Task: estimate the transition-state theory with Eckart tunneling on PW6B95-D3(BJ)//ωB97X-D3(BJ) result for the gas-phase oxidative addition Mo(CH2CHCH2)Cp(CO) + NH3 → MoH(CH2CHCH2)(NH2)Cp(CO) (remark: the same calculation in ωB97M-V missed its lab check on rates; may be far slower at low pressure).
Answer: log10 of the rate constant in cm³ molecule⁻¹ s⁻¹ (100 °C, high-pressure limit) -19.3, log10 of the rate constant in cm³ molecule⁻¹ s⁻¹ (200 °C, high-pressure limit) -18.2, log10 of the rate constant in cm³ molecule⁻¹ s⁻¹ (300 °C, high-pressure limit) -17.4 and log10 of the rate constant in cm³ molecule⁻¹ s⁻¹ (400 °C, high-pressure limit) -16.8

Task: estimate the transition-state theory with Eckart tunneling on ωB97M-V//ωB97X-D3(BJ) result for the addition reaction MoO2I2 + H2 → Mo(OH)2I2 in the gas phase (remark: not checked against measurements; needs a change of spin, so may be far slower; may be far slower at low pressure; a path in another spin may be far faster).
Answer: log10 of the rate constant in cm³ molecule⁻¹ s⁻¹ (100 °C, singlet path, high-pressure limit) -40.6, log10 of the rate constant in cm³ molecule⁻¹ s⁻¹ (200 °C, singlet path, high-pressure limit) -35.8, log10 of the rate constant in cm³ molecule⁻¹ s⁻¹ (300 °C, singlet path, high-pressure limit) -32.0 and log10 of the rate constant in cm³ molecule⁻¹ s⁻¹ (400 °C, singlet path, high-pressure limit) -29.2

Task: estimate the transition-state theory with Eckart tunneling on CCSD(T)//ωB97X-D3(BJ) result for the gas-phase abstraction SiH(CH3)3 + OH → SiH(CH2)(CH3)2 + H2O (remark: this method's rates of abstraction were about tenfold off measurements).
Answer: log10 of the rate constant in cm³ molecule⁻¹ s⁻¹ (100 °C, high-pressure limit) -13.6, log10 of the rate constant in cm³ molecule⁻¹ s⁻¹ (200 °C, high-pressure limit) -13.3, log10 of the rate constant in cm³ molecule⁻¹ s⁻¹ (300 °C, high-pressure limit) -13.1 and log10 of the rate constant in cm³ molecule⁻¹ s⁻¹ (400 °C, high-pressure limit) -13.0

Q: What does transition-state theory with Eckart tunneling on r2SCAN-D4//ωB97X-D3(BJ) give for the gas-phase protolysis MoOCl4 + CH3CH(CH3)OH → MoO(CH3CH(CH3)O)Cl3 + HCl (remark: the same calculation in ωB97M-V missed its lab check on rates)?
A: The log10 of the rate constant in cm³ molecule⁻¹ s⁻¹ (100 °C, high-pressure limit) is -13.4, the log10 of the rate constant in cm³ molecule⁻¹ s⁻¹ (200 °C, high-pressure limit) is -13.8, the log10 of the rate constant in cm³ molecule⁻¹ s⁻¹ (300 °C, high-pressure limit) is -14.1 and the log10 of the rate constant in cm³ molecule⁻¹ s⁻¹ (400 °C, high-pressure limit) is -14.2.

Task: estimate the transition-state theory with Eckart tunneling on ωB97M-V//ωB97X-D3(BJ) result for the gas-phase oxidative addition Ru(C2H5)Cp(CO) + H2O → RuH(C2H5)Cp(OH)(CO) (remark: this method missed its lab check on rates; may be far slower at low pressure).
Answer: log10 of the rate constant in cm³ molecule⁻¹ s⁻¹ (100 °C, high-pressure limit) -28.6, log10 of the rate constant in cm³ molecule⁻¹ s⁻¹ (200 °C, high-pressure limit) -25.4, log10 of the rate constant in cm³ molecule⁻¹ s⁻¹ (300 °C, high-pressure limit) -23.2 and log10 of the rate constant in cm³ molecule⁻¹ s⁻¹ (400 °C, high-pressure limit) -21.7

Q: What does transition-state theory with Eckart tunneling on r2SCAN-D4//ωB97X-D3(BJ) give for the homogeneous gas-phase protolytic reaction between ZrF4 and N2H4 producing Zr(NH2NH)F3 and HF (remark: the same calculation in ωB97M-V missed its lab check on rates)?
A: The log10 of the rate constant in cm³ molecule⁻¹ s⁻¹ (100 °C, high-pressure limit) is -18.8, the log10 of the rate constant in cm³ molecule⁻¹ s⁻¹ (200 °C, high-pressure limit) is -17.5, the log10 of the rate constant in cm³ molecule⁻¹ s⁻¹ (300 °C, high-pressure limit) is -16.7 and the log10 of the rate constant in cm³ molecule⁻¹ s⁻¹ (400 °C, high-pressure limit) is -16.2.

Task: estimate the transition-state theory with Eckart tunneling on ωB97M-V//ωB97X-D3(BJ) result for the gas-phase ligand exchange Cu(iPr-amd) + SiH2Cl2 → CuCl + SiH2ClN(C(CH3)(NCH(CH3)2))(CH(CH3)2) (iPr-amd: N,N'-diisopropylacetamidinate) (remark: not checked against measurements; a lower saddle may exist; overstated, as the saddle lies below the reactants; the pair may be trapped as a complex).
Answer: log10 of the rate constant in cm³ molecule⁻¹ s⁻¹ (100 °C, high-pressure limit) -10.9, log10 of the rate constant in cm³ molecule⁻¹ s⁻¹ (200 °C, high-pressure limit) -12.0, log10 of the rate constant in cm³ molecule⁻¹ s⁻¹ (300 °C, high-pressure limit) -12.7 and log10 of the rate constant in cm³ molecule⁻¹ s⁻¹ (400 °C, high-pressure limit) -13.2

Q: What does transition-state theory with Eckart tunneling on PBE0-D3(BJ)//ωB97X-D3(BJ) give for the gas-phase ligand exchange SiH3N(CH3)2 + Zn(C2H5)2 → SiH3CH2CH3 + Zn(N(CH3)2)(C2H5) (remark: not checked against measurements)?
A: The log10 of the rate constant in cm³ molecule⁻¹ s⁻¹ (100 °C, high-pressure limit) is -25.4, the log10 of the rate constant in cm³ molecule⁻¹ s⁻¹ (200 °C, high-pressure limit) is -23.5, the log10 of the rate constant in cm³ molecule⁻¹ s⁻¹ (300 °C, high-pressure limit) is -22.2 and the log10 of the rate constant in cm³ molecule⁻¹ s⁻¹ (400 °C, high-pressure limit) is -21.3.

Task: estimate the transition-state theory with Eckart tunneling on r2SCAN-D4//ωB97X-D3(BJ) result for the gas-phase abstraction WOF4 + H → WOF3 + HF (remark: not checked against measurements; strong spin-orbit coupling is left out).
Answer: log10 of the rate constant in cm³ molecule⁻¹ s⁻¹ (100 °C, high-pressure limit) -15.1, log10 of the rate constant in cm³ molecule⁻¹ s⁻¹ (200 °C, high-pressure limit) -14.3, log10 of the rate constant in cm³ molecule⁻¹ s⁻¹ (300 °C, high-pressure limit) -13.7 and log10 of the rate constant in cm³ molecule⁻¹ s⁻¹ (400 °C, high-pressure limit) -13.1

Q: What does transition-state theory with Eckart tunneling on CCSD(T)//ωB97X-D3(BJ) give for the vapor-phase conversion of B(CH3)3 and SiH2Cl2 into BCl(CH3)2 and SiH2ClCH3 by exchange of ligands (remark: not checked against measurements)?
A: The log10 of the rate constant in cm³ molecule⁻¹ s⁻¹ (100 °C, high-pressure limit) is -40.4, the log10 of the rate constant in cm³ molecule⁻¹ s⁻¹ (200 °C, high-pressure limit) is -35.0, the log10 of the rate constant in cm³ molecule⁻¹ s⁻¹ (300 °C, high-pressure limit) is -31.5 and the log10 of the rate constant in cm³ molecule⁻¹ s⁻¹ (400 °C, high-pressure limit) is -29.0.

Task: estimate the transition-state theory with Eckart tunneling on PW6B95-D3(BJ)//ωB97X-D3(BJ) result for the gas-phase ligand exchange Ru(C2H5)Cp(CO)2 + Si2H6 → RuHCp(CO)2 + CH3CH2SiH2SiH3 (remark: not checked against measurements; part of the path wasn't followed, so the barrier may be higher).
Answer: log10 of the rate constant in cm³ molecule⁻¹ s⁻¹ (100 °C, high-pressure limit) -38.5, log10 of the rate constant in cm³ molecule⁻¹ s⁻¹ (200 °C, high-pressure limit) -33.5, log10 of the rate constant in cm³ molecule⁻¹ s⁻¹ (300 °C, high-pressure limit) -30.2 and log10 of the rate constant in cm³ molecule⁻¹ s⁻¹ (400 °C, high-pressure limit) -27.9

Task: estimate the transition-state theory with Eckart tunneling on r2SCAN-D4//ωB97X-D3(BJ) result for the gas-phase ligand exchange TiBr4 + Al(C2H5)3 → Ti(C2H5)Br3 + Al(C2H5)2Br (remark: not checked against measurements; overstated, as the saddle lies below the reactants).
Answer: log10 of the rate constant in cm³ molecule⁻¹ s⁻¹ (100 °C, high-pressure limit) -15.3, log10 of the rate constant in cm³ molecule⁻¹ s⁻¹ (200 °C, high-pressure limit) -15.3, log10 of the rate constant in cm³ molecule⁻¹ s⁻¹ (300 °C, high-pressure limit) -15.3 and log10 of the rate constant in cm³ molecule⁻¹ s⁻¹ (400 °C, high-pressure limit) -15.3